Calculated properties

Q: What does DFT-PBE give for a sheet of InSbTe3?
A: The electron affinity is 5.01 eV.

Task: estimate the PBEsol+D3(BJ) result for a (11-20)-oriented surface of Al4 As1 P2 Sb1 in R3m, #160 (4.1 Å thick).
Answer: electron affinity 3.72 eV

Task: estimate the DFT-PBE result for the (100) surface of ZrO2 in P42/nmc (7.2 Å film).
Answer: electron affinity 2.48 eV
As measured, ZrO2 (phase not stated) has an electron affinity of 2.5 eV.

Task: estimate the DFT-PBE result for the (10-10) surface of 4H-ZnS in P63mc (16.7 Å film).
Answer: electron affinity 4.02 eV
As measured, ZnS (phase not stated) has an electron affinity of 3.8 eV.

Q: What does DFT-r2SCAN give for the (11-20) surface of SnGe in R-3m (6.6 Å film, hydrogen-capped)?
A: The electron affinity is 3.89 eV.

Q: What does DFT-PBEsol give for the (11-20) surface of SrCa4S5 in R-3m (6.1 Å film)?
A: The electron affinity is 2.53 eV.

Task: estimate the AM05 result for the (010) surface of GaAl2As2P in Cm (6.0 Å film).
Answer: electron affinity 4.95 eV

Task: estimate the HSEsol result for a (11-20)-oriented surface of Si3 Sn1 in R3m, #160 (8.1-Å-thick slab passivated with hydrogen).
Answer: electron affinity 3.37 eV

Task: estimate the DFT-PBE result for a (010)-oriented surface of titanium orthosilicate in Cmmm, #65 (9.6 Å thick).
Answer: electron affinity 6.77 eV

Task: estimate the DFT-PBE result for a (100)-oriented surface of hafnium titanate in Pmma, #51 (3.9 Å thick).
Answer: electron affinity 4.39 eV

Q: What does PBE+D3(BJ) give for a nanosheet of S1 Se1 Sn1 in P63mc, #186 (4L) (remark: doubtful)?
A: The electron affinity is 5.88 eV.

Q: What does DFT-PBEsol give for a (001)-oriented surface of monoclinic GaAlO3 (16.7 Å thick)?
A: The electron affinity is 4.78 eV.